{"formula": "a-Al2O3 surface, F surface density 7.2 nm⁻²", "case": "reaction Al(CO)* + CO(g) → Al(CO)2* at a top Al atom (originally bonded to 2 O and 2 F), surface area of 1.11 nm² per cell", "xc": "ωB97M-V//r2SCAN+rVV10", "remark": "not checked against measurements; a state may be metastable; one patch of a glass that a learned potential made; the surface is metastable, as it has a lower form", "ligand-uptake reaction energy [eV]": 0.59}
{"formula": "Ce:Hf0.5Zr0.5O2 in the non-polar Pbcn phase, 6.25% Ce on cation sites", "case": "zero stress, one Hf15Zr15Ce2O64 special quasirandom structure (SQS)", "xc": "r²SCAN", "remark": "not checked against measurements", "relative energy (polar Pca2_1 phase = 0) [meV per formula unit]": 47.6}